DFT results

Task: estimate the HSE06 result for the Cd_Al defect (site 1 of 2) in WRu4Al3 (I4/mmm) (1/12 substitution).
Answer: density of states within about 0.4 eV of the Fermi level 0.258 states/eV per atom

Q: What does r2SCAN give for the Ni_Fe× defect (next to 4 Ni, 4 Pd and 4 Pt) in Fe2Pt2PdNi3 (P4mm) (calculated in a cell of 32 atoms)?
A: The density of states within about 0.4 eV of the Fermi level is 0.702 states/eV per atom, the spin polarisation near the Fermi level is -54.72 %, the net spin moment of the cell is 36.99 μB and the largest spin moment on one atom is 3.453 μB.

Q: What does r2SCAN give for Y8Bi3SbTe4 (R-3m)?
A: The density of states within about 0.4 eV of the Fermi level is 0.409 states/eV per atom.

Q: What does PBEsol+D3 give for SrCuGe (P63/mmc)?
A: The density of states within about 0.4 eV of the Fermi level is 0.668 states/eV per atom.

Q: What does PBEsol give for the Mg_Zn defect (11-fold site) in LaPt4Zn6 (P-6m2) (1/18 substitution)?
A: The density of states within about 0.4 eV of the Fermi level is 0.363 states/eV per atom.

Task: estimate the PBEsol result for the V_Au× defect in Nb5Au2 (I4/mmm) (calculated in a cell of 35 atoms).
Answer: density of states within about 0.4 eV of the Fermi level 0.918 states/eV per atom

Q: What does HSE06 give for the Lu_Sc defect in Sc2PtPd (P4/mmm) (1/16 substitution)?
A: The density of states within about 0.4 eV of the Fermi level is 0.475 states/eV per atom.

Task: estimate the rev-vdW-DF2 result for the Ti_i× defect in RbTi5Se8 (C2/m) (calculated in a cell of 28 atoms).
Answer: density of states within about 0.4 eV of the Fermi level 0.726 states/eV per atom